DFT results

Task: estimate the HSE12 result for MgNaCsSe2 [I-4m2].
Answer: calculated smallest direct gap 3.520 eV and median energy of the optical transitions 7.050 eV

Task: estimate the optB88-vdW result for Ca3BrCl5 [Amm2].
Answer: volume 24.3 Å³/atom

Task: estimate the PBEsol result for Ni4TaHfSi4 [Cmmm] (under 20 GPa) (remark: without LO-TO splitting).
Answer: top optical phonon 623 cm-1

Task: estimate the PET-OMat-S (machine-learned potential) result for CuLa3 [P4/mmm].
Answer: volume 30.3 Å³/atom